DFT results

KLuO2 in R3m
functional: r²SCAN
formation enthalpy: -3.01 eV per atom